formula, space group, theory, bulk modulus B [GPa]
Co4Al5Si, C2/m, r²SCAN, 162